| crystal | case | method | remark | passivation energy with respect to molecular F2 for EF at midgap of amorphous InGaZnO4 (exothermic < 0) [eV] | ΔE_pass for HF → passivated defect + 1/2 H2, EF at midgap of a-InGaZnO4 (negative = exothermic) [eV] |
|---|---|---|---|---|---|
| near-interface W_Ga with added F in a-SiO2/a-InGaZnO4 (model 2) | distance from interface 1 into the amorphous InGaZnO4: 4.0 Å | DFT-r2SCAN | one site in one model; includes a wider rearrangement of the stack; an unsure charge correction; not checked against measurements | -2.85 | -0.03 |